Relaxed structures from a DFT study of Gd on Al's site in Ga3AlP4 (P-43m)

They can include metastable forms and reference structures, such as a clean host or a free molecule. Learned potentials proposed many of the starting structures, and made any amorphous part.

A periodic cell (Al5Ga18GdP24, charge -1, net moment 1 μB), relaxed in HSE06 with forces of up to 0.11 eV/Å left:
48
Lattice="-5.4595 -5.4595 5.4595 -5.4595 5.4595 5.4595 -5.4595 0 -10.9189" pbc="T T T"
P -6.796 1.33 -6.857
Ga -8.128 -2.662 -5.454
Al -5.441 0.007 -5.494
Ga -8.142 2.675 -5.468
P -6.773 -1.318 -4.09
P -9.551 1.354 -4.096
P -9.367 -3.913 -3.915
Ga -2.777 0.004 -2.787
Ga -10.909 -2.662 -2.679
Ga -13.61 -0.02 -2.75
Ga -8.188 0.008 -2.735
Ga -10.915 2.671 -2.678
Ga -5.463 2.724 -2.735
P -4.088 -1.374 -1.374
P -6.823 1.373 -1.378
P -9.542 4.079 -1.364
P -6.795 -4.073 -1.317
P -9.551 -1.312 -1.321
P -12.287 1.329 -1.317
Ga -8.19 -2.718 -0.001
Al -10.928 0.003 0.047
Al -5.452 0.007 -0.047
Ga -8.191 2.707 -0.002
P -9.585 -4.073 1.32
P -6.829 -1.309 1.317
P -4.087 1.334 1.314
P -12.291 -1.379 1.372
P -9.56 1.373 1.377
P -6.838 4.076 1.361
Ga -5.465 -2.659 2.667
Ga -8.19 0.008 2.731
Ga -2.775 -0.021 2.749
Ga -10.918 2.726 2.732
Ga -5.459 2.679 2.677
Ga -13.598 0.005 2.783
P -7.001 -3.913 3.903
P -3.962 3.934 3.959
P -4.12 -1.356 4.119
P -9.606 -1.317 4.084
P -6.825 1.354 4.089
Ga -8.246 -2.66 5.441
Gd -5.479 -5.416 5.478
Al -10.94 0.002 5.493
Al -5.463 0.004 5.46
Ga -8.239 2.67 5.458
P -6.806 -1.358 6.802
P -9.583 1.327 6.849
P -6.978 3.909 6.978

A periodic cell (Al5Ga18GdP24, charge +2), relaxed in HSE06 with forces of up to 0.19 eV/Å left:
48
Lattice="-5.4595 -5.4595 5.4595 -5.4595 5.4595 5.4595 -5.4595 0 -10.9189" pbc="T T T"
Ga -8.195 0.03 -8.104
P -9.547 -1.388 -6.784
P -6.787 1.372 -6.794
Al -5.451 -0.042 -5.463
Ga -8.204 2.729 -5.455
Ga -8.181 -2.77 -5.412
Al -10.915 0.01 -5.438
P -9.593 -4.117 -4.099
P -12.256 -1.368 -4.082
P -6.804 -1.379 -4.088
P -9.531 1.333 -4.086
P -12.486 3.734 -3.755
Ga -2.757 -0.063 -2.859
Ga -10.875 -2.726 -2.713
Ga -13.654 -0.04 -2.693
Ga -8.166 -0.027 -2.732
Ga -5.479 2.728 -2.745
Ga -10.831 2.567 -2.576
P -4.043 -1.371 -1.379
P -9.549 -1.346 -1.352
P -6.809 1.353 -1.383
P -9.529 4.08 -1.352
P -12.306 1.27 -1.274
Ga -8.17 -2.729 -0.051
Al -5.421 0.016 -0.061
Gd -0.601 0.02 -0.037
Ga -8.163 2.704 -0.012
Al -10.911 -0.049 0.059
P -9.564 -4.056 1.319
P -6.83 -1.305 1.276
P -4.031 1.324 1.318
P -6.769 4.06 1.337
P -12.31 -1.388 1.379
P -9.533 1.363 1.355
Ga -5.351 -2.609 2.586
Ga -13.671 -0.002 2.71
Ga -8.165 0.012 2.705
Ga -10.898 2.707 2.71
Ga -5.383 2.712 2.709
P -7.097 -3.707 3.676
P -9.579 -1.323 4.043
P -6.767 1.342 4.056
P -12.279 1.362 4.064
P -4.121 4.078 4.114
Al -10.945 0.009 5.422
Ga -8.191 2.631 5.398
Ga -8.239 -2.611 5.472
P -9.542 1.317 6.819

A periodic cell (Al5Ga18GdP24, charge -2, net moment 2 μB), relaxed in HSE06 with forces of up to 0.16 eV/Å left:
48
Lattice="-5.4595 -5.4595 5.4595 -5.4595 5.4595 5.4595 -5.4595 0 -10.9189" pbc="T T T"
Gd -5.493 0.032 -10.876
P -6.801 1.335 -6.859
Ga -8.138 -2.678 -5.455
Al -5.444 0.009 -5.492
Ga -8.151 2.683 -5.472
P -6.776 -1.317 -4.096
P -9.557 1.361 -4.101
P -9.359 -3.929 -3.91
Ga -13.594 -0.011 -2.763
Ga -2.79 -0.002 -2.807
Ga -10.902 -2.674 -2.688
Ga -5.457 -2.718 -2.728
Ga -8.187 0.007 -2.743
Ga -10.918 2.668 -2.679
P -4.088 -1.365 -1.373
P -6.825 1.376 -1.381
P -9.549 4.086 -1.364
P -6.787 -4.07 -1.317
P -9.549 -1.308 -1.326
P -12.284 1.322 -1.314
Ga -8.187 -2.704 -0.003
Al -5.462 0.008 -0.05
Ga -8.192 2.723 -0.004
Al -10.918 0 0.053
P -9.589 -4.069 1.312
P -6.826 -1.309 1.322
P -4.088 1.333 1.316
P -12.291 -1.371 1.373
P -9.555 1.376 1.378
P -6.835 4.081 1.357
Ga -10.92 -2.722 2.723
Ga -5.465 -2.678 2.678
Ga -8.188 0.007 2.732
Ga -5.455 2.682 2.682
Ga -13.584 -0.002 2.799
Ga -2.79 -0.01 2.764
P -7.001 -3.937 3.899
P -4.13 -1.367 4.127
P -9.6 -1.318 4.088
P -6.819 1.36 4.093
Ga -8.232 -2.68 5.435
Al -10.939 0.001 5.488
Al -5.463 0.004 5.461
Ga -8.24 2.666 5.457
P -6.795 -1.372 6.792
P -9.581 1.323 6.85
P -7.001 3.909 6.998
P -9.416 -1.501 9.409

A periodic cell (Al5Ga18GdP24, charge -4), relaxed in HSE06:
48
Lattice="-5.4595 -5.4595 5.4595 -5.4595 5.4595 5.4595 -5.4595 0 -10.9189" pbc="T T T"
P -6.827 1.33 -6.881
Ga -8.15 -2.712 -5.479
Al -5.474 0.004 -5.512
Ga -8.173 2.708 -5.496
P -6.794 -1.33 -4.112
P -9.562 1.355 -4.125
P -9.352 -3.985 -3.939
Ga -13.586 -0.037 -2.774
Ga -8.195 -0.002 -2.761
Ga -2.814 -0.017 -2.837
Ga -10.889 -2.715 -2.722
Ga -5.467 -2.727 -2.743
Ga -10.906 2.649 -2.685
Ga -5.456 2.721 -2.743
P -4.102 -1.368 -1.378
P -6.834 1.364 -1.391
P -9.559 4.087 -1.367
P -9.554 -1.325 -1.345
P -12.275 1.292 -1.325
Al -5.474 0.003 -0.051
Ga -8.19 -2.716 -0.017
Al -10.912 -0.023 0.048
Ga -8.197 2.712 -0.014
Gd -0.138 0.026 0.112
P -9.612 -4.082 1.283
P -6.834 -1.321 1.317
P -4.099 1.331 1.317
P -6.845 4.075 1.346
P -12.287 -1.383 1.373
P -9.556 1.364 1.37
Ga -5.457 -2.705 2.664
Ga -8.183 0.001 2.727
Ga -5.448 2.711 2.7
Ga -13.569 -0.015 2.802
Ga -2.822 -0.025 2.767
P -7.001 -3.975 3.862
P -4.159 -1.381 4.138
P -9.598 -1.329 4.08
P -12.236 1.379 4.146
P -6.812 1.355 4.088
Ga -8.221 -2.717 5.408
Ga -8.25 2.647 5.441
Al -10.936 -0.019 5.482
Al -5.479 -0.012 5.462
P -6.798 -1.405 6.777
P -9.578 1.292 6.84
P -7.049 3.865 7.037
P -9.47 -1.416 9.453

A periodic cell (Al5Ga18GdP24, charge +1, net moment 1 μB), relaxed in DD-RSH-CAM with forces of up to 0.22 eV/Å left:
48
Lattice="-5.4595 -5.4595 5.4595 -5.4595 5.4595 5.4595 -5.4595 0 -10.9189" pbc="T T T"
P -6.807 1.312 -6.849
Ga -8.121 -2.619 -5.495
Al -5.428 0.008 -5.471
Ga -8.161 2.647 -5.457
P -6.784 -1.307 -4.08
P -9.589 1.358 -4.098
P -9.28 -3.736 -3.751
Ga -2.748 0.003 -2.76
Ga -8.207 0.017 -2.735
Ga -10.968 2.693 -2.713
Ga -5.479 2.726 -2.736
Ga -10.989 -2.604 -2.62
P -4.085 -1.375 -1.391
P -6.835 1.366 -1.379
P -9.584 4.069 -1.369
P -6.801 -4.063 -1.327
P -9.556 -1.287 -1.299
P -12.318 1.324 -1.333
Al -5.466 -0.024 -0.071
Ga -8.204 -2.715 0.012
Gd -16.014 0.048 0.042
Ga -8.205 2.713 -0.012
Al -10.942 0.023 0.051
P -9.574 -4.084 1.348
P -6.832 -1.323 1.321
P -4.091 1.297 1.272
P -6.85 4.086 1.341
P -12.318 -1.367 1.354
P -9.565 1.369 1.369
Ga -5.519 2.614 2.599
Ga -5.496 -2.698 2.679
Ga -8.207 -0.011 2.719
Ga -2.756 -0.021 2.703
Ga -10.912 2.734 2.723
Ga -13.598 -0.037 2.822
P -3.915 3.814 3.809
P -6.879 -4.039 4.018
P -4.126 -1.361 4.081
P -9.595 -1.344 4.078
P -6.841 1.348 4.077
Ga -8.227 -2.72 5.414
Al -5.46 0.016 5.427
Ga -8.219 2.699 5.439
Al -10.937 -0.018 5.466
P -6.808 -1.371 6.759
P -9.594 1.351 6.809
P -6.888 4.012 6.853
Ga -8.157 0.01 8.103

A periodic cell (Al5Ga18GdP24), relaxed in DD-RSH-CAM:
48
Lattice="-5.4595 -5.4595 5.4595 -5.4595 5.4595 5.4595 -5.4595 0 -10.9189" pbc="T T T"
P -6.792 1.325 -6.849
Ga -8.129 -2.667 -5.454
Al -5.432 0.005 -5.489
Ga -8.142 2.67 -5.465
Gd -10.927 -5.413 -5.448
P -6.772 -1.314 -4.097
P -9.557 1.355 -4.098
P -9.373 -3.91 -3.913
P -12.432 3.911 -3.945
Ga -13.607 -0.014 -2.755
Ga -2.783 0.002 -2.791
Ga -10.913 -2.665 -2.674
Ga -5.458 -2.724 -2.726
Ga -8.189 0.002 -2.735
Ga -10.917 2.665 -2.675
P -4.088 -1.369 -1.371
P -6.822 1.373 -1.383
P -9.546 4.082 -1.365
P -6.797 -4.076 -1.32
P -9.56 -1.305 -1.319
P -12.285 1.323 -1.311
Al -5.458 0.008 -0.057
Ga -8.189 -2.705 -0.002
Ga -8.19 2.716 -0.003
Al -10.922 0.006 0.056
P -9.58 -4.074 1.317
P -6.82 -1.304 1.315
P -4.093 1.325 1.31
P -12.292 -1.37 1.369
P -9.558 1.372 1.38
P -6.835 4.081 1.361
Ga -10.921 -2.724 2.722
Ga -5.465 -2.665 2.669
Ga -8.191 0.002 2.731
Ga -5.462 2.669 2.673
Ga -13.596 0.003 2.787
Ga -2.776 -0.016 2.755
P -7 -3.914 3.908
P -3.96 3.924 3.952
P -4.123 -1.363 4.123
P -9.606 -1.315 4.094
P -6.823 1.355 4.095
Ga -8.248 -2.67 5.447
Al -10.948 0.002 5.487
Al -5.462 0.007 5.46
Ga -8.241 2.666 5.459
P -6.801 -1.363 6.796
P -9.589 1.323 6.846

A periodic cell (Al5Ga18GdP24, charge -1, net moment 1 μB), relaxed in DD-RSH-CAM:
48
Lattice="-5.4595 -5.4595 5.4595 -5.4595 5.4595 5.4595 -5.4595 0 -10.9189" pbc="T T T"
P -6.792 1.324 -6.856
Ga -8.127 -2.662 -5.456
Al -5.439 0.007 -5.496
Ga -8.141 2.674 -5.47
P -6.77 -1.313 -4.094
P -9.556 1.355 -4.102
P -9.369 -3.916 -3.919
Ga -2.777 0.004 -2.787
Ga -10.91 -2.663 -2.679
Ga -13.608 -0.021 -2.747
Ga -8.191 0.008 -2.738
Ga -10.914 2.67 -2.676
Ga -5.461 2.723 -2.735
P -4.089 -1.373 -1.373
P -6.822 1.37 -1.378
P -9.543 4.081 -1.363
P -6.793 -4.077 -1.312
P -9.556 -1.309 -1.318
P -12.281 1.323 -1.311
Al -5.453 0.007 -0.052
Ga -8.19 -2.717 -0.001
Ga -8.191 2.705 -0.002
Al -10.926 0.002 0.052
P -9.588 -4.077 1.316
P -6.824 -1.304 1.313
P -4.091 1.33 1.307
P -12.29 -1.378 1.37
P -9.561 1.37 1.378
P -6.837 4.078 1.361
Ga -5.463 -2.657 2.666
Ga -8.187 0.008 2.733
Ga -2.777 -0.023 2.748
Ga -10.921 2.725 2.732
Ga -5.458 2.681 2.677
Ga -13.597 0.006 2.783
P -6.997 -3.914 3.905
P -3.969 3.94 3.966
P -4.124 -1.354 4.124
P -9.61 -1.312 4.088
P -6.82 1.355 4.093
Ga -8.246 -2.659 5.441
Gd -5.482 -5.409 5.48
Al -10.941 0.001 5.495
Al -5.464 0.004 5.46
Ga -8.242 2.669 5.459
P -6.803 -1.355 6.798
P -9.586 1.321 6.848
P -6.975 3.911 6.976

A periodic cell (Al5Ga18GdP24, charge +2), relaxed in DD-RSH-CAM with forces of up to 0.20 eV/Å left:
48
Lattice="-5.4595 -5.4595 5.4595 -5.4595 5.4595 5.4595 -5.4595 0 -10.9189" pbc="T T T"
Ga -8.197 0.027 -8.096
P -9.553 -1.387 -6.774
P -6.782 1.371 -6.792
Al -5.452 -0.044 -5.465
Ga -8.203 2.728 -5.456
Ga -8.18 -2.77 -5.41
Al -10.917 0.012 -5.437
P -9.596 -4.123 -4.104
P -12.251 -1.367 -4.084
P -6.799 -1.377 -4.09
P -9.532 1.331 -4.09
P -12.491 3.721 -3.743
Ga -2.761 -0.062 -2.867
Ga -10.871 -2.726 -2.713
Ga -13.652 -0.043 -2.692
Ga -8.166 -0.027 -2.732
Ga -5.479 2.727 -2.744
Ga -10.827 2.558 -2.566
P -4.039 -1.367 -1.376
P -6.807 1.35 -1.379
P -9.551 -1.342 -1.348
P -12.306 1.261 -1.265
P -9.529 4.084 -1.35
Ga -8.168 -2.728 -0.051
Al -5.414 0.019 -0.063
Gd -0.62 0.022 -0.039
Ga -8.162 2.704 -0.011
Al -10.909 -0.052 0.063
P -9.571 -4.056 1.31
P -6.828 -1.294 1.267
P -4.024 1.319 1.314
P -6.763 4.06 1.337
P -12.308 -1.387 1.378
P -9.536 1.361 1.353
Ga -5.347 -2.6 2.578
Ga -13.671 -0.001 2.709
Ga -8.164 0.014 2.705
Ga -10.894 2.709 2.713
Ga -5.375 2.71 2.706
P -7.107 -3.693 3.66
P -9.585 -1.315 4.042
P -6.76 1.341 4.057
P -12.276 1.36 4.065
P -4.125 4.082 4.12
Al -10.948 0.009 5.423
Ga -8.192 2.625 5.399
Ga -8.242 -2.605 5.469
P -9.547 1.308 6.819

A periodic cell (Al5Ga18GdP24, charge -2, net moment 2 μB), relaxed in DD-RSH-CAM:
48
Lattice="-5.4595 -5.4595 5.4595 -5.4595 5.4595 5.4595 -5.4595 0 -10.9189" pbc="T T T"
Gd -5.496 0.033 -10.873
P -6.799 1.329 -6.856
Ga -8.137 -2.679 -5.459
Al -5.441 0.009 -5.494
Ga -8.152 2.685 -5.476
P -6.776 -1.312 -4.102
P -9.559 1.362 -4.106
P -9.363 -3.931 -3.915
Ga -13.593 -0.013 -2.761
Ga -2.791 -0.002 -2.806
Ga -10.905 -2.676 -2.689
Ga -5.462 -2.718 -2.729
Ga -8.191 0.006 -2.744
Ga -10.916 2.667 -2.677
P -4.09 -1.365 -1.372
P -6.824 1.375 -1.383
P -9.549 4.089 -1.364
P -6.785 -4.073 -1.311
P -9.556 -1.306 -1.323
P -12.279 1.315 -1.31
Al -5.463 0.008 -0.056
Ga -8.187 -2.702 -0.003
Ga -8.192 2.721 -0.004
Al -10.916 0 0.059
P -9.591 -4.071 1.308
P -6.819 -1.306 1.32
P -4.095 1.328 1.31
P -12.289 -1.371 1.37
P -9.556 1.375 1.38
P -6.834 4.083 1.357
Ga -10.917 -2.721 2.723
Ga -5.46 -2.678 2.678
Ga -8.184 0.006 2.735
Ga -5.454 2.684 2.682
Ga -13.582 -0.001 2.796
Ga -2.792 -0.009 2.762
P -6.995 -3.94 3.901
P -4.133 -1.362 4.132
P -9.601 -1.315 4.094
P -6.815 1.362 4.097
Ga -8.232 -2.683 5.437
Al -10.941 -0.001 5.489
Al -5.463 0.006 5.461
Ga -8.241 2.666 5.458
P -6.791 -1.368 6.787
P -9.584 1.316 6.848
P -6.997 3.91 6.997
P -9.426 -1.491 9.417

A periodic cell (Al5Ga18GdP24, charge -4), relaxed in DD-RSH-CAM with forces of up to 0.17 eV/Å left:
48
Lattice="-5.4595 -5.4595 5.4595 -5.4595 5.4595 5.4595 -5.4595 0 -10.9189" pbc="T T T"
P -6.82 1.326 -6.876
Ga -8.144 -2.705 -5.477
Al -5.466 0.001 -5.513
Ga -8.176 2.703 -5.503
P -6.788 -1.324 -4.113
P -9.565 1.361 -4.127
P -9.342 -3.979 -3.932
Ga -13.575 -0.035 -2.78
Ga -8.2 -0.001 -2.762
Ga -2.819 -0.022 -2.843
Ga -10.889 -2.714 -2.717
Ga -5.467 -2.726 -2.744
Ga -10.913 2.647 -2.684
P -4.098 -1.374 -1.376
P -6.835 1.366 -1.393
P -9.561 4.082 -1.373
P -6.774 -4.077 -1.31
P -9.559 -1.322 -1.341
P -12.275 1.288 -1.315
Al -5.476 -0.001 -0.06
Ga -8.192 -2.712 -0.016
Ga -8.198 2.713 -0.015
Al -10.913 -0.024 0.055
Gd -0.142 0.019 0.11
P -9.616 -4.077 1.282
P -6.831 -1.318 1.314
P -4.105 1.326 1.305
P -6.838 4.069 1.349
P -12.294 -1.39 1.363
P -9.556 1.364 1.372
P -1.608 -1.598 1.588
Ga -10.917 -2.732 2.717
Ga -5.458 -2.698 2.666
Ga -8.18 0.001 2.733
Ga -5.441 2.706 2.698
Ga -13.563 -0.02 2.805
Ga -2.831 -0.015 2.773
P -7.007 -3.974 3.855
P -4.159 -1.381 4.143
P -9.6 -1.327 4.085
P -6.807 1.36 4.09
Ga -8.22 -2.714 5.409
Ga -8.255 2.64 5.443
Al -10.94 -0.02 5.483
Al -5.476 -0.009 5.46
P -6.787 -1.406 6.77
P -9.585 1.288 6.846
P -9.46 -1.414 9.441
